{"formula": "GaZn₂Ru₄Ge", "sg": "P4/mmm", "case": "Ge_Ru⁰ center, supercell of 32 atoms", "xc": "AM05", "density of states within about 0.4 eV of the Fermi level [states/eV per atom]": 0.875}
{"formula": "BaSi2", "sg": "P6/mmm", "case": "Au substituting for Si, 4.17% Au", "xc": "GGA-PBEsol", "density of states within about 0.4 eV of the Fermi level [states/eV per atom]": 0.492}
{"formula": "CoFeAs", "sg": "P31m", "case": "Ir_Co center, 1 in every 9 substituted", "xc": "PBEsol+DMFT", "largest lasting moment of a d shell in the paramagnet [μB]": 2.081, "largest instantaneous moment of a d shell [μB]": 2.453}
{"formula": "(001) In₂CuSb₂ surface", "sg": "P2₁/c", "case": "8.4 Å thick", "xc": "r2SCAN+D4+SOC", "work function [eV]": 4.15}